Simulation summary

At the DFT (PBE) level, a neutral N vacancy (next to 2 Mg and 3 Sn) in MgSnN2 [P-6m2] (32-atom cell) shows a mean outward displacement of first-shell atoms from the defect site of 0.004 Å and a maximum host-atom displacement of 0.084 Å.
According to DFT-LDA, neutral Ag on the In site in InAgTi2 [P4mm] (supercell size: 32 atoms) has a mean outward displacement of first-shell atoms from the defect site of -0.031 Å and a maximum host-atom displacement of 0.151 Å.
According to DFT (PBE), a neutral Hf vacancy in SnHfTe4 [I-4] ((001)-oriented, in-plane biaxial strain of -1.2%, supercell size 30 atoms) has a mean outward displacement of first-shell atoms from the defect site of -0.752 Å and a maximum host-atom displacement of 1.049 Å.
According to DFT (r2SCAN), a neutral N vacancy in zinc-blende GaN [F-43m] (32-atom cell) has a mean outward displacement of first-shell atoms from the defect site of -0.047 Å and a maximum host-atom displacement of 0.047 Å.
According to DFT (PBE), a neutral Sc vacancy (site 2 of 5) in ZrSc [P3m1] (supercell size: 40 atoms) has a mean outward displacement of first-shell atoms from the defect site of -0.016 Å and a maximum host-atom displacement of 0.117 Å.
At the DFT (r2SCAN) level, a neutral O vacancy in calcite-type InBO3 [R-3c] (supercell size: 40 atoms) shows a mean outward displacement of first-shell atoms from the defect site of -0.089 Å and a maximum host-atom displacement of 0.403 Å.
According to DFT (PBE), neutral Al on the Cu site in AlCuPt2 [P4/mmm] (supercell size: 32 atoms) has a mean outward displacement of first-shell atoms from the defect site of 0.007 Å and a maximum host-atom displacement of 0.093 Å.
At the DFT (PBEsol) level, neutral In on the Ga site in ordered Mg0.5Cd0.5In0.5Ga1.5O4 [R3m] (supercell size: 28 atoms) shows a mean outward displacement of first-shell atoms from the defect site of 0.121 Å and a maximum host-atom displacement of 0.147 Å.
At the DFT (PBE) level, a neutral W vacancy in Nb2WCN2 [P3m1] (24-atom cell) shows a mean outward displacement of first-shell atoms from the defect site of 0.115 Å and a maximum host-atom displacement of 0.120 Å.
At the DFT (PBEsol) level, a neutral P vacancy (next to 1 Al and 3 In) in Al2InP3 [P3m1] (-2.4% equibiaxial strain in (0001) ∥ cubic {111}, supercell size: 24 atoms) shows a mean outward displacement of first-shell atoms from the defect site of -0.201 Å and a maximum host-atom displacement of 0.374 Å.
According to DFT (PBE), a neutral Co vacancy in CoSn2 [I4/mcm] (24-atom cell) has a mean outward displacement of first-shell atoms from the defect site of 0.006 Å and a maximum host-atom displacement of 0.043 Å.
According to DFT (PBEsol), a neutral S vacancy in NiS [P42/mmc] (32-atom cell) has a mean outward displacement of first-shell atoms from the defect site of -0.046 Å and a maximum host-atom displacement of 0.066 Å.